First-principles data

formula  symmetry  system  functional  remark  result
ZrZnGa$_2$  #123  neutral Zn vacancy, 32-atom cell, μ$_i$ = μ$_i$(pure element)  vdW-DF2  doubtful: it includes the strain energy of another functional's geometry  defect formation enthalpy ΔH$_f$ -0.25 eV
PbSn$_3$Te$_4$  #65  Sb atom occupying a Te lattice site (next to 2 Pb and 4 Sn), 1 out of 16  hybrid DFT (HSE06)  -  calculated HOMO-LUMO gap 0.000 eV
BaCa2Br6  P-31m  -  WC  -  average electron effective mass 0.35 m₀
ZrNiCuAl  F-43m  -  rev-vdW-DF2  -  density of states within about 0.4 eV of the Fermi energy 0.466 states/eV per atom